Computed values

Task: estimate the GGA-PBEsol result for Ir₂HgGa [Fm3̄m] (remark: doubtful).
Answer: density of states within about 0.4 eV of the Fermi energy 0.433 states/eV per atom

Q: What does rSCAN give for Ta2MnPt9 [P4/mmm] (on the lattice of Zr2MnPt9)?
A: The density of states within about 0.4 eV of the Fermi energy is 0.346 states/eV per atom, the spin polarization around the Fermi energy is -0.79 % and the largest on-site spin moment is 4.287 Bohr magnetons.

Q: What does HSE give for CoNi4Ru2Si4 [P3m1]?
A: The density of states within about 0.4 eV of the Fermi energy is 0.462 states/eV per atom.

Q: What does GGA-PBEsol give for Ta₆CrOsRu₄ [Immm] (lattice parameters set to V₆CrOsRu₄ values)?
A: The density of states within about 0.4 eV of the Fermi energy is 0.685 states/eV per atom.

Q: What does HSE give for Ca₃Au₂Zn₂Sb₄ [P3̄m1] (-1.2% (0001) biaxial strain)?
A: The density of states within about 0.4 eV of the Fermi energy is 0.103 states/eV per atom.

Q: What does r²SCAN give for FePt₃Pd₁₂ [P4/mmm]?
A: The density of states within about 0.4 eV of the Fermi energy is 1.192 states/eV per atom, the spin polarization around the Fermi energy is -20.85 % and the largest on-site spin moment is 3.501 Bohr magnetons.

Task: estimate the r²SCAN result for ordered Sr₂InAu₃Sn₁.₅Ge₂.₅ [Fmm2].
Answer: density of states within about 0.4 eV of the Fermi energy 0.270 states/eV per atom

Task: estimate the GGA-PBEsol result for Al₄PNSb₂ [I4̄2m].
Answer: density of states within about 0.4 eV of the Fermi energy 0.141 states/eV per atom